surface reaction CH3C(C)CHCCH3_ads → CH3C(C)CHCCH2_ads + H_ads on single-crystal Ru(0001) by r2SCAN+rVV10//rev-vdW-DF2 (remark: the same calculation in rev-vdW-DF2 missed its lab check) -> activation barrier relative to the adsorbed reactant 0.37 eV
diamond cubic Si in Fd-3m, Bi migration by the vacancy mechanism, path: the lowest for long-range travel, on Si's site, paired with a vacancy of Si, charge -1 by r²SCAN (remark: a change of spin could lower the barrier; this method missed its lab check) -> activation energy for migration under hydrostatic strain, volume change -1.5% 1.880 eV, activation energy for migration under hydrostatic strain, volume change +1.5% 2.062 eV, lowest migration barrier over all orientations under -2% biaxial strain in the (001) plane 1.737 eV, lowest migration barrier over all orientations under +2% biaxial strain in the (001) plane 2.079 eV, E_m under [110] uniaxial stress at -1% strain (most favourable orientation) 1.901 eV, E_m under [110] uniaxial stress at +1% strain (most favourable orientation) 1.936 eV
methylated amorphous SiO2 (a model of SiOCH), with 2.8 Si-CH3 and 1.4 OH per nm², reaction O-H* + Ta(NtBu)(NMe2)3 → O-Ta(NHtBu)(NMe2)3* (Ta(NtBu)(NMe2)3 = (tert-butylimido)tris(dimethylamido)tantalum), 1.45 nm² cell by r2SCAN+rVV10 (remark: one patch of a glass that a learned potential made; the slab may have a lower form) -> d_TS(H–N) of the bond formed in the reaction 1.21 Å, d_TS(Ta–O) of the bond formed in the reaction 2.97 Å, O–H separation at the saddle point for the bond that breaks 1.29 Å, lower bound on the imaginary frequency of the transition state 475 cm^-1
β-Ga2O3:Si (C2/m, [Si] = 9.5×10²⁰ cm⁻³, on 2.5% of Ga sites), r2SCAN cell dimensions of the dopant-free crystal, periodic neutral dopants on 4-coordinate sites with O ligands, spin-orbit effects excluded by LAK on r2SCAN geometries (remark: not checked against measurements) -> E_F relative to the CB edge 1.015 eV
amorphous InGaZnO4 of low density (5.53 g/cm³), O atom (neighbours Ga at 1.87 Å (which has 4 O), Zn at 2.01 Å (4 O), In at 2.14 Å (5 O), In at 2.43 Å (5 O)), defect-free, quenched sample 4, 1 eV broadening, energy scale calibrated to ZnO's measured peak by LAK with a full core hole on r2SCAN geometries (remark: not checked against measurements; a learned potential made the glass) -> O K-edge absorption cross section at the 1st of 3 peaks 1.00 Mb, O K-edge XANES peak height (absolute cross section, 2nd of 3 peaks) 1.08 Mb, O K-edge XANES intensity at the top of peak 3 of 3 (as a cross section) 0.62 Mb
W(110), with half a layer of O in threefold hollows (2×1), inhibitor layer of (dimethylamino)trimethylsilane (bound by SiMe3(NMe2) → SiC3H9* + C2H6N*), 1.70 nm² cell by RPBE//r2SCAN+rVV10 (remark: r2SCAN+rVV10 missed its lab check on layers' densities and losses; sensitive to the site) -> saturation coverage θ_sat (filled until no sites remain or further molecules gain over 0.8 eV less than the first) 1.2 molecules per nm²
bare, unpassivated (0001) surface of the α polymorph of Al2O3, C atom (bonded to N and 3 C; one of 2 alike) of intact adsorbed SiH2(NHtBu)2, surface concentration Γ = 0.73 nm⁻² by r2SCAN ΔSCF on r2SCAN+rVV10 geometries (remark: its lab check passed, but had no case like this; partly dissociated, with a bond stretched by over 18%; a bond of the surface opens) -> C 1s binding energy (referenced to the vacuum level of the adsorbate-free surface, calibrated to one measured line) 291.11 eV
the product complex of the gas-phase silylation TaF5 + SiHCl3 → Ta(SiCl3)F4 + HF, singlet by ωB97X-D3(BJ) -> ΔS with respect to the free reactants at 298 K and 1 bar -146.9 J/(mol K), sum of Hirshfeld charges on the atoms of the first reactant -0.09 e
brookite TiO2(001) (Pbca, free-standing slab, 6 cation layers), indexed with a = 9.2 Å, b = 5.4 Å, c = 5.1 Å, 2 × (O → NH) per 50 Å² on each surface by r2SCAN+rVV10 (remark: not checked against measurements; sensitive to the arrangement of H) -> size of the vacuum-level shift from one face to the other 0.01 eV, IP − IP_bare (each from the bulk valence band edge and averaged over both faces) -0.72 eV
amorphous indium gallium zinc oxide with an atomic ratio of In:Ga:Zn = 4:2:3, O atom (bonded to 1 In and 2 Ga; 3.05 Å from the defect) at an O vacancy (charge 0; the missing O was bonded to 2 In and 2 Zn; nearest metals In at 1.7 Å, In at 2.2 Å, Zn at 2.2 Å, Zn at 2.6 Å and In at 3.4 Å) by HSE06 on r2SCAN geometries (remark: such values missed their lab check; a learned potential made the glass) -> ¹⁷O QCC (C_Q) 5.78 MHz
amorphous indium gallium zinc oxide with an atomic ratio of In:Ga:Zn = 1:2:1, In atom (neighbours O at 2.03, 2.10, 2.13, 2.23 and 2.31 Å; nearest metal Ga at 2.86 Å; 4.9 Å from the defect) at an O vacancy holding one H (charge 0; as H on metal; the missing O was bonded to 1 In and 2 Ga; nearest metals Ga at 1.9 Å, In at 2.1 Å, Ga at 2.6 Å, Zn at 2.7 Å and In at 3.3 Å) by r²SCAN (remark: a learned potential made the glass; this form is never the stable one in HSE06) -> integrated s spin density within the atom's PAW sphere 0.003 electrons, p-electron spin moment of the atom within its PAW sphere 0.003 electrons, d component of the site-projected spin magnetisation (PAW sphere) 0.001 electrons
YAg2 in I4/mmm, r2SCAN structure by PBEsol -> ballistic-limit conductance per cross-sectional area, current crossing the (001) plane 0.426 ×10¹⁵ S/m², ballistic-limit conductance per cross-sectional area, current crossing the (100) plane 0.462 ×10¹⁵ S/m², ballistic-limit conductance per cross-sectional area, current crossing the (110) plane 0.488 ×10¹⁵ S/m², ballistic-limit conductance per cross-sectional area, current crossing the (101) plane 0.468 ×10¹⁵ S/m², ballistic-limit conductance per cross-sectional area, current crossing the (111) plane 0.483 ×10¹⁵ S/m²
the gas-phase dissociation PdOF → PdO + F by ωB97M-V//ωB97X-D3(BJ) (remark: not checked against measurements) -> bond strength (BDE, 0 K) 3.61 eV
p(2×2)-O/Ir(111) (0.25 ML, fcc hollow), C atom (bonded to H and 2 C; one of 4 alike) of intact adsorbed benzotriazole, surface concentration Γ = 0.98 nm⁻² by r2SCAN ΔSCF on r2SCAN+rVV10 geometries (remark: not checked against measurements; a charge-transfer final state, so the main line may lie higher) -> core-level C 1s binding-energy shift (relative to C bonded to H and 2 C in gaseous benzotriazole, 1.38 and 1.40 Å from its heavy neighbours, after adding the adsorbate-free surface's work function) -0.46 eV, final-state (screening) part of the C 1s shift (relative to C bonded to H and 2 C in gaseous benzotriazole, 1.38 and 1.40 Å from its heavy neighbours, after adding the adsorbate-free surface's work function) -1.88 eV
formation of CH3* and SiF2* from SiF2CH3* on TaSi2(10-12) by non-spin-polarized r2SCAN+rVV10//rev-vdW-DF2 in VASP (remark: the same calculation in rev-vdW-DF2 missed its lab check; these minima needn't be the lowest) -> forward E_b with the local minimum just ahead of the TS on the path as initial state 0.527 eV, reverse barrier from the local minimum just after the transition state 0.653 eV
reaction N2H4* + Br* → NH2NH* + HBr* on Mo(110) precovered with 5.3 Br per nm², surface cell area 1.12 nm² by RPBE//rev-vdW-DF2 (remark: not checked against measurements; the layer rearranges into a higher form than its reference, and a lower one may exist) -> reaction energy at infinite separation of the adsorbed species 1.01 eV
baddeleyite (zirconia), barium replacing zirconium (Ba_Zr), ground-state configuration in each charge state by r²SCAN (remark: not checked against measurements) -> ΔV_rel (q = -2, E_F = E_V) 18.8 Å^3, relaxation volume ΔV_rel of the -2 charge state, Fermi energy at the conduction band edge 18.5 Å^3, biaxial strain coefficient of the formation energy ((001) plane, tensile strain positive) in charge state -2, Fermi energy at the valence-band maximum -412 meV/%, linear coefficient of E_f(ε) for uniaxial stress in the [100] direction, ε > 0 in tension, charge state -2, ε_F at the VBM -166 meV/%
gas-phase protolysis Ru(C2H5)Cp(CO)2 + N2H4 → Ru(NH2NH)(C2H5)(CO)2 + CpH by transition-state theory with Eckart tunneling on r2SCAN-D4//ωB97X-D3(BJ) (remark: the same calculation in ωB97M-V missed its lab check on rates; part of the path wasn't followed, so the barrier may be higher) -> log₁₀ of the rate coefficient in cm³ molecule⁻¹ s⁻¹ at 100 °C in the high-pressure limit -25.3, log₁₀ of the rate coefficient in cm³ molecule⁻¹ s⁻¹ at 200 °C in the high-pressure limit -23.0, log₁₀ of the rate coefficient in cm³ molecule⁻¹ s⁻¹ at 300 °C in the high-pressure limit -21.6, log₁₀ of the rate coefficient in cm³ molecule⁻¹ s⁻¹ at 400 °C in the high-pressure limit -20.6
pair of neutral N and Au atoms in vacuum, lowest-energy state found, with respect to the isolated atoms by scalar-relativistic ωB97M-V (remark: not checked against measurements) -> energy relative to the separated atoms at R = 0.2 Å 8667.9 eV, energy relative to the separated atoms at R = 0.25 Å 5357.6 eV, energy relative to the separated atoms at R = 0.3 Å 3492.1 eV, energy relative to the separated atoms at R = 0.35 Å 2344.8 eV, energy relative to the separated atoms at R = 0.4 Å 1630.0 eV, energy relative to the separated atoms at R = 0.45 Å 1169.6 eV
reactant complex of the gas-phase reaction Si(CH3)3(NHSi(CH3)3) + Si(OH)(NH2)3 → Si(CH3)3(OSi(NH2)3) + Si(CH3)3(NH2), singlet; second reactant: a molecular model of a silanol on nitride; surface modeled: silicon nitride by PW6B95-D3(BJ)//ωB97X-D3(BJ) (remark: not checked against measurements) -> ΔH_298 with respect to the isolated reactants -32.5 kJ/mol
ring species cyclo[CCCHCHCHCHCHCH] adsorbed on Si-terminated IrSi(011), axes ordered b < a < c by RPBE//rev-vdW-DF2 (remark: the same calculation in rev-vdW-DF2 missed its lab check) -> formation energy ΔE_f with respect to gaseous CH4 and H2 12.30 eV
uncharged 180° domain wall in an SnS-type monolayer of GeSe, started between two rows, two walls per 10 cells by LDA (remark: not checked against measurements; the walls overlap; the wall may be at a saddle, and functionals differ widely) -> domain wall energy (negative if stripe domains are favored) 29.51 meV/Å, maximum polar displacement within a domain as a fraction of the single-domain value 0.79
amorphous indium gallium zinc oxide with an atomic ratio of In:Ga:Zn = 3:2:1, O atom (bonded to 2 In and 1 Ga; 3.56 Å from the defect) at interstitial H (charge +1; as a hydroxyl; nearest metals In at 2.6 Å, Ga at 2.6 Å, In at 2.8 Å, In at 3.1 Å and In at 3.1 Å) by r²SCAN (remark: not checked against measurements; a learned potential made the glass; includes a lasting rearrangement of the glass; without the cell's charged background, about 0.2 eV higher per unit of positive charge; with the core hole its sign may differ) -> initial-state O 1s core-level binding energy shift relative to the O average in the defect-free film 0.11 eV, initial-state contribution to the O 1s binding energy shift, referenced to the same atom with no defect present -0.02 eV
hydroxylated m-HfO2(-111) slab with 2.3 singly coordinated and 2.3 bridge-bonded OH groups per nm² of surface, surface Hf atom (bonded to 7 O; 1.8 Å below the adsorbate-free surface's top heavy atom) beside intact adsorbed Hf(OMe)4, surface concentration Γ = 0.76 nm⁻² by r2SCAN on r2SCAN+rVV10 geometries (remark: a bond of the surface opens) -> initial-state Bader charge of Hf (no core hole) 2.66 e, final-state partial charge on Hf from Bader analysis, including the charge of the core hole 2.82 e